Formula	System	Functional	Remark	Result
clean Mo(110)	acetic acid adsorbed, 1.12 nm² cell, gas at 10 Pa	transition-state theory on optB88-vdW//r2SCAN+rVV10	not checked against measurements; the adsorbed molecule has a nearly broken bond	log10 θ_eq of the intact molecule at 250 °C, neglecting reactions 0.0
amorphous Al2O3 with 7.2 OH per nm²	MoO2Cl2 adsorbed on a full inhibitor layer of ethanethiol (bound by EtSH + OH* → C2H5S* + H2O; 4.5 per nm²), 1.11 nm² cell, gas at 10 Pa	transition-state theory on rev-vdW-DF2//r2SCAN+rVV10	not checked against measurements; one patch of a glass that a learned potential made; the slab has a lower form; with estimated vibrations	log10 θ_eq of the intact molecule at 400 °C, neglecting reactions -9.2
amorphous Si₃N₄ with surface densities of 4.3 NH₂ and 4.3 NH per nm²	MoCl5 adsorbed on a full inhibitor layer of acetylacetone (enol) (bound by Hacac + NH2* → C5H7O2* + NH3; 3.4 per nm²), less one molecule per cell,, 1.16 nm² cell, gas at 10 Pa	transition-state theory on r2SCAN+rVV10	not checked against measurements; one patch of a glass that a learned potential made; the slab has a lower form; with estimated vibrations	log10 θ_eq of the intact molecule at 400 °C, neglecting reactions -4.0
bare W(110)	HfI4 adsorbed on a full inhibitor layer of bis(dimethylamino)dimethylsilane (bound by SiMe2(NMe2)2 → SiC4H12N* + C2H6N*; 1.3 per nm²), 1.48 nm² cell, gas at 10 Pa	transition-state theory on optB88-vdW//r2SCAN+rVV10	not checked against measurements; it binds more strongly between the inhibitors; with estimated vibrations	log10 θ_eq of the intact molecule at 250 °C, neglecting reactions -8.3
clean Ru(0001)	tetrakis(ethylmethylamido)hafnium adsorbed on a full inhibitor layer of (dimethylamino)trimethylsilane (bound by SiMe3(NMe2) → SiC5H14N* + ½ H2; 1.9 per nm²), 1.57 nm² cell, gas at 10 Pa	transition-state theory on r2SCAN+rVV10	not checked against measurements; with estimated vibrations	log10 θ_eq of the intact molecule at 250 °C, neglecting reactions -10.7
a-HfO₂ with an OH site density of 6.7 sites/nm²	tricarbonyl(trimethylenemethane)ruthenium adsorbed, 1.19 nm² cell, gas at 10 Pa	transition-state theory on r2SCAN+rVV10	not checked against measurements; one patch of a glass that a learned potential made	log10 θ_eq of the intact molecule at 250 °C, neglecting reactions -5.6
m-ZrO₂(-111) hydroxylated with 4.5 bridging OH nm⁻²	bis(ethylcyclopentadienyl)ruthenium adsorbed on a full inhibitor layer of butylphosphonic acid (bound by BuPO3H2 + OH* → PC4H10O3* + H2O; 4.5 per nm²), 1.33 nm² cell, gas at 10 Pa	transition-state theory on rev-vdW-DF2//r2SCAN+rVV10	not checked against measurements; the reference layer relaxed to a lower form; with estimated vibrations	log10 θ_eq of the intact molecule at 250 °C, neglecting reactions -8.4
amorphous Si2N2O with 1.7 NH2, 3.4 OH and 3.4 NH per nm²	tetrakis(ethylmethylamido)hafnium adsorbed, 1.18 nm² cell, gas at 10 Pa	transition-state theory on r2SCAN+rVV10	not checked against measurements; crowded by its periodic images; one patch of a glass that a learned potential made; the slab has a lower form	log10 θ_eq of the intact molecule at 250 °C, neglecting reactions -6.3
bare TiN(100) surface	TiI4 adsorbed, 1.16 nm² cell, gas at 10 Pa	transition-state theory on r2SCAN+rVV10	not checked against measurements	log10 θ_eq of the intact molecule at 250 °C, neglecting reactions 0.0
clean Cu(111)	tricarbonyl(1,3-cyclohexadiene)ruthenium adsorbed, 0.88 nm² cell, gas at 10 Pa	transition-state theory on r2SCAN+rVV10	a lower, reacted state exists	log10 θ_eq of the intact molecule at 250 °C, neglecting reactions -3.6
a-SiO₂ with an OH site density of 4.1 sites/nm²	ZrCl4 adsorbed, 1.45 nm² cell, gas at 10 Pa	transition-state theory on HSE06-D3(BJ)//r2SCAN+rVV10	not checked against measurements; one patch of a glass that a learned potential made; the slab has a lower form	log10 θ_eq of the intact molecule at 250 °C, neglecting reactions -1.3
AlN(0001), with NH2 on three in four of the top Al atoms and NH3 on the rest	MoOCl4 adsorbed, 1.00 nm² cell, gas at 10 Pa	transition-state theory on HSE06-D3(BJ)//r2SCAN+rVV10	not checked against measurements; an electron probably moves on adsorption; its electronic state is in doubt; the adsorbed molecule is an ion; the polar slab has an unscreened field	log10 θ_eq of the intact molecule at 250 °C, neglecting reactions -6.4